Computed values

Q: What does HSE (33% exact exchange) with charged-cell correction give for GeO2 doped to 10^15 cm⁻³ with gallium, grown at 1150 °C in 10^0 bar of hydrogen with the anion chemical potential a fraction 1 of the way from the anion-poor to the anion-rich limit, and subsequently annealed at 1025 °C (remark: hydrogen from H2 or its compound with the anion, whichever gives it the lower chemical potential)?
A: The acceptor ionization energy E_A is 0.682 eV.

Q: What does GGA-PBEsol give for the (110) GaP substrate covered with 2 atomic planes of ZnS followed by Pt?
A: The W_sep is 1.17 J/m2.

Q: What does the learned potential PET-MAD, at its own relaxed structure and not DFT's give for Ga2Zr5Si (Cmcm)?
A: The equilibrium volume predicted by a machine-learned interatomic potential is 20.05 Å³/atom, the MLFF-predicted E_form after MLFF relaxation is -0.698 eV atom⁻¹ and the ML-potential decomposition energy (negative if stable, all structures relaxed with the same potential) is 13 meV per atom.

Q: What does HSE (25% exact exchange in Si, 33% in Ge) defect energies in mass action give for Ge, doped with 10^20.15 cm⁻³ Ga, grown at 750 °C (remark: an upper limit)?
A: The log₁₀ of the charge carried by compensating defects in e per cm³ is 12.

Task: estimate the HSE (33% exact exchange) defect energies in mass action result for SnO grown at 610 °C (anion share 1) with Tl at a doping level of 10^18.3 cm⁻³ (remark: in holes, at the solubility limit).
Answer: log10 doping limit (cm⁻³) 19.07

Q: What does r²SCAN give for ScSrF5 (C2/c)?
A: The volume per atom is 12.2 Å³/atom.

Q: What does r2SCAN+rVV10, against HSE06's band edges give for H_i in 4H-SnS2?
A: The interstitial hydrogen acceptor energy E_A − E_V is 2.14 eV.

Q: What does r²SCAN give for the ordered Ga0.5Al1.5O3 (100) surface (Cm)?
A: The surface energy γ is 0.82 J/m2.

Q: What does r2SCAN+rVV10 give for AlGa7Be3I16 (P1)?
A: The net magnetization is 0.00 μB/atom.

Q: What does r²SCAN give for Sn2InIrAc (P4/nmm)?
A: The theoretical density is 9.90 g/cm^3, the E_compound − E_competing phases is 11 meV per atom, the cohesive energy is 4.53 eV atom⁻¹ and the DOS at the Fermi level is 0.35 per eV per atom.

Task: estimate the r²SCAN result for SrGaAsO (P63mc).
Answer: E_f -1.80 eV atom⁻¹

Task: estimate the r2SCAN+rVV10 result for RhLaP (I41md).
Answer: volume per atom 20.3 Å³/atom

Task: estimate the r2SCAN+rVV10 result for CrB-type GaLa.
Answer: E_f -0.69 eV atom⁻¹

Experiment gives AcOBr (P4/nmm) a density of 7.89 g/cm³ (298 K).
Q: What does r2SCAN+D4 give for AcOBr (P4/nmm)?
A: The theoretical density is 7.79 g/cm^3 and the E_compound − E_competing phases is -209 meV per atom.

Task: estimate the r²SCAN result for ordered Cu3Ga0.5Al0.5 (Pmm2).
Answer: volume per atom 12.1 Å³/atom

Task: estimate the PBEsol result for HfO2: monoclinic HfO2 with 2 Al and 2 H added, and 2 Hf and 1 O removed, in charge state +2, structure 2c1fae.
Answer: energy relative to the starting structure 0.03 eV